Calculated properties

compound & symmetry & system & theory & remark & surface energy γ [J/m2] \\
\hline
ordered SrSe$_{0.8}$Te$_{0.2}$(100) & I4/m & film thickness 14.9 Å & r2SCAN & - & 0.55 \\
BaMg$_2$(10$\bar{1}$0) & P6$_3$/mmc & film thickness 17.0 Å & HSE06 & doubtful: it includes the strain energy of another functional's geometry & 0.46 \\
PbCdSn$_2$Te$_4$(010) & C2/m & film thickness 8.8 Å & PBEsol & - & 0.29 \\
Sc2FeC2 & C2/m & (001) surface, 10.8 Å film & r2SCAN & - & 2.18 \\
TaNbC & P3m1 & (11-20) surface, 7.8 Å film & HSE06 & doubtful: it includes the strain energy of another functional's geometry & 3.59 \\
TaRuGe(11$\bar{2}$0) & P$\bar{6}$m2 & film thickness 4.3 Å & r2SCAN & - & 2.10 \\
HgSnBi$_2$(110) & Fm$\bar{3}$m & film thickness 5.4 Å & r²SCAN+SOC & doubtful: it includes the strain energy of another functional's geometry & 0.15 \\
MgPd$_8$(100) & I4/mmm & film thickness 16.5 Å & EAM (force field) & - & 1.74 \\
BaLaSi$_2$(100) & Cmcm & film thickness 6.8 Å & r2SCAN & - & 0.98 \\
ordered PbSe$_{0.4}$Te$_{0.6}$(11$\bar{2}$0) & R$\bar{3}$m & film thickness 8.9 Å & r²SCAN+rVV10 & - & 0.42 \\
La5RuSe4 & I4/m & (100) surface, 9.5 Å film & rMS-RPBEl & doubtful: it includes the strain energy of another functional's geometry & 0.72 \\
Mg$_3$Zn$_3$S$_5$Se(010) & Cm & film thickness 17.7 Å & LDA & doubtful: it includes the strain energy of another functional's geometry & 0.65 \\
Mg$_4$IrPtAl$_2$(11$\bar{2}$0) & P$\bar{6}$m2 & film thickness 10.8 Å & SG4 & doubtful: it includes the strain energy of another functional's geometry & 1.49 \\
Mo$_3$GeSi$_5$(010) & Imm2 & film thickness 14.4 Å & r2SCAN & - & 2.90 \\
ordered In$_{0.5}$GaAl$_{0.5}$O$_3$(100) & C2/c & film thickness 9.3 Å & vdW-DF2 & doubtful: it includes the strain energy of another functional's geometry & 1.36 \\
ZrAg$_4$(110) & I4/m & film thickness 13.9 Å & MACE-MPA-0 (machine-learned potential) & - & 0.96 \\